First-principles data

Q: What does DFT-r2SCAN give for Zr5Pb3O [P63/mcm]?
A: The enthalpy of formation is -0.9 eV/atom.

Task: estimate the DFT-r2SCAN result for C1 Ca2 Ga1 Ni2 [Immm].
Answer: enthalpy of formation -0.4 eV/atom

Q: What does DFT-r2SCAN give for NaBaPdH3 [P63/mmc]?
A: The enthalpy of formation is -0.5 eV/atom.

Q: What does r2SCAN+rVV10 give for Cs3DyY2Se6 [C2/m]?
A: The enthalpy of formation is -2.0 eV/atom.

Q: What does DFT-r2SCAN give for CaAlGeF [P4/nmm]?
A: The enthalpy of formation is -1.9 eV/atom.

Task: estimate the DFT-r2SCAN result for As2 Ni1 Ti3 Zr3 [P$\bar{6}$2m].
Answer: enthalpy of formation -0.8 eV/atom

Q: What does r2SCAN+U give for CaScPu2O8 [P2]?
A: The enthalpy of formation is -3.1 eV/atom.

Task: estimate the DFT-r2SCAN result for CuIn2S4 [I-4].
Answer: enthalpy of formation -0.5 eV/atom

Task: estimate the DFT-r2SCAN result for B3 Co7 Y2 [P6/mmm].
Answer: enthalpy of formation -0.3 eV/atom

Task: estimate the DFT-r2SCAN result for Ba1 Cu1 Zn4 [C2/m].
Answer: enthalpy of formation -0.1 eV/atom

Task: estimate the DFT-r2SCAN result for Al2 Ga1 Ti9 [P4/mmm].
Answer: enthalpy of formation -0.3 eV/atom

Task: estimate the DFT-r2SCAN result for Nb14 Ta1 Zn1 [P4/mmm].
Answer: enthalpy of formation 0.0 eV/atom

Task: estimate the DFT-r2SCAN result for La2 Pd1 S5 Zr1 [Cmc2$_{1}$].
Answer: enthalpy of formation -2.0 eV/atom

Task: estimate the r2SCAN+U+rVV10 result for Br8 Co2 Cs3 K1 [P$\bar{3}$m1].
Answer: enthalpy of formation -1.5 eV/atom

Q: What does DFT-r2SCAN give for Ga1 Ir5 Zr2 [Pbam]?
A: The enthalpy of formation is -0.9 eV/atom.

Task: estimate the r2SCAN+rVV10 result for Ag1 Ba1 Br5 Tl2 [Cmc2$_{1}$].
Answer: enthalpy of formation -1.3 eV/atom

Task: estimate the r2SCAN+U+rVV10 result for Co1 Cs3 O3 [Cmcm].
Answer: enthalpy of formation -1.4 eV/atom

Q: What does DFT-r2SCAN give for BaPdPt2In4 [R-3m]?
A: The enthalpy of formation is -0.6 eV/atom.

Task: estimate the r2SCAN+rVV10 result for Ra4SnI4 [C2/m].
Answer: enthalpy of formation -1.6 eV/atom

Task: estimate the DFT-r2SCAN result for Ge3 Mn1 Ni12 [P4/mmm].
Answer: enthalpy of formation -0.2 eV/atom

Q: What does r2SCAN+rVV10 give for Hg3(BF4)2 [R-3m]?
A: The enthalpy of formation is -2.3 eV/atom.

Q: What does r2SCAN+U+rVV10 give for In4CrBr7 [C2/m]?
A: The enthalpy of formation is -0.8 eV/atom.

Q: What does DFT-r2SCAN give for Au3 N3 Ti4 Zr2 [C2/c]?
A: The enthalpy of formation is -1.2 eV/atom.

Q: What does DFT-r2SCAN give for Ca3Ni2Si4 [C2/m]?
A: The enthalpy of formation is -0.6 eV/atom.